Computed values

formula & system & theory & Ir charge in Knizia's intrinsic atomic orbital scheme [e] & IAO fragment charge averaged over the NH3 ligands [e] & IAO charge on the most positive H [e] & N_α − N_β on Ir \\
\hline
aqueous [Ir(NH3)6]⁴⁺ & octahedral, doublet & ωB97M-V/SMD//B3LYP-D4 with no outer waters & 1.62 & 0.40 & 0.380 & 1.01 \\